TiSi2, (001) film, about 7 Å thick, with Al for the outermost Si by PBE => mean distance to the nearest neighbour 2.550 Å, height between the outermost atoms 5.950 Å, distance from a replaced site to the nearest atom of the rest of the film 2.564 Å
Ni2GeSi (Pmc21), (010) surface, 5.7 Å film by PBE => mean distance to the nearest neighbour 2.283 Å, distance between the film's outermost nuclei 4.181 Å, shortest distance between two atoms 2.240 Å
scandium indium nitride (Sc5InN6) (C2/m), (1 0 0) surface, t_film = 4.8 Å by PBE => mean distance to the nearest neighbour 2.218 Å, distance between the film's outermost nuclei 3.243 Å, shortest distance between two atoms 2.174 Å
zirconium tin sulfide (ZrSnS4) (P2/m), two-dimensional crystal, 3 monolayers by r2SCAN+D3(BJ) => mean distance to the nearest neighbour 2.554 Å, height between the outermost atoms 14.77 Å, mean spacing of the layers 5.925 Å